1. α-quartz SiO2, substitutional Cr on the Si site (CrSi), charge -1, spin 3/2, about C2 symmetry, nucleus: O with 1 Si at 1.57 Å and 1 Cr at 1.85 Å, 1.85 Å from the atom with the most spin, mean of 2 alike: HSE ¹⁷O A_iso -8.50 MHz, anisotropic ¹⁷O hyperfine coupling constant b (A∥ = a + 2b) -2.12 MHz, CQ(¹⁷O) -3.01 MHz, electric field gradient asymmetry parameter 0.58, ∫(ρ↑ − ρ↓) dV over the atom's Voronoi cell 0.057 electrons, net s-electron spin within the atom's projector augmented-wave sphere 0.003 electrons
2. melt-quenched amorphous InGaZnO4 (quench rate 3 K/ps), Ga atom (neighbours O at 1.79, 1.84 and 1.86 Å; nearest metal Ga at 3.03 Å; 2.0 Å from the defect) at an O vacancy (charge +1; the missing O was bonded to 1 In and 2 Ga; nearest metals Ga at 1.8 Å, Ga at 2.0 Å, In at 2.5 Å, In at 3.2 Å and Ga at 3.7 Å): LAK on r²SCAN geometries (remark: a learned potential made the glass; this form is never the stable one in HSE06) s-channel spin population in the atom's projector augmented-wave sphere 0.027 electrons, α minus β p-electron population in the atom's PAW sphere 0.054 electrons, on-site d spin population (PAW sphere) 0.010 electrons
3. gas-phase dissociation Ni(NMe2) → Ni + NMe2: ωB97M-V//ωB97X-D3(BJ) (remark: not checked against measurements; the double hybrid and the other functionals disagree) bond dissociation energy (BDE) at 0 K 2.24 eV
4. gaseous PdF3⁺, singlet, cation of: palladium trifluoride: B2GP-PLYP-D3(BJ)//ωB97X-D3(BJ) (remark: a ground state's spin is unsure) ΔE(singlet → triplet) excluding zero-point energy 0.34 eV